First-principles data

GGA-PBE predicts that CsCoSn4(001) in No. 140 (NSP calculation) has a surface energy per unit area of 0.21 J/m^2. r2SCAN+rVV10 predicts that ThNBr(001) in No. 129 has an ionisation energy of 6.19 eV. r2SCAN+rVV10 predicts that Ca(OH)I in No. 62 has a net spin moment of 0.00 μ_B/atom. GGA-PBEsol predicts that a 10-µm-thick 3C-SiC drift layer with a doping concentration of 2 × 10¹⁶ cm⁻³ has a formation energy relative to the binaries of 0.0 meV per atom. GGA-PBEsol gives Ti3B2C2 in No. 166 an atomic volume of 9.3 Å3/atom. GGA-PBE predicts that H in W containing 20 ppm Zr at 265 °C has a migration barrier ΔE_m of 0.159 eV and a trap binding energy of 0.268 eV. r2SCAN+rVV10 predicts that the (001) surface of ThNI in P4/nmm has a VBM depth below vacuum (semi-local functional) of 6.12 eV and an EA (semi-local DFT) of 3.15 eV. r²SCAN gives KInO2 in No. 166 a formation energy per atom of -1.82 eV per atom. HSE (33% exact exchange) defect and phase energies with PBEsol corrections in mass action gives Be-doped AlSb (10^19.5 cm⁻³) grown at 900 °C with an anion share of 1 a supersaturation Δμ of -0.109 eV. GGA-PBEsol gives 5 µm of 2H-AlN, doped to 3e16 cm⁻³ a formation energy relative to the binaries of 0.0 meV per atom. VASP (PBEsol) gives a crystal of InAs with zinc doping of 10^18.6 per cm³, thermally annealed at 375 °C following 400 °C growth at anion share 0.5 under hydrogen at 10^−2.5 bar (remark: in holes, at the solubility limit) a base-10 logarithm of the doping limit per cm³ of 20.07. GGA-PBEsol gives La on H-terminated GaP(110) a work of separation of 3.08 J/m^2. GGA-PBE predicts that LaPd in No. 63 has an atomic volume of 25.9 Å3/atom. r2SCAN+rVV10 gives RbCeO2F in P4/mmm a calculated direct band gap of 2.28 eV. the learned potential PET-MAD (on structures that it relaxed and DFT didn't) gives inverse spinel Mg2SnO4 in No. 74 (ion: Mg, by: vacancy) a MLIP energy barrier for magnesium migration via the vacancy mechanism of 0.51 eV and an E_m(V_Mg) for 3D percolation (MLIP) of 0.93 eV. r²SCAN gives Ba3(BO3)P in P63/mmc a calculated band gap of 1.76 eV.